Formula & Symmetry & Case & Method & Result \\
\hline
(100)-oriented eta2-AlCu surface & - & 15.9 Å film & DFT-PBE & γ_surf 1.52 J m⁻² \\
rhombohedral ordered InAl0.5Ga0.5S3 & R3 & neutral Li interstitial, 30-atom cell & DFT-PBEsol & maximum atomic displacement in the host lattice 0.356 Å \\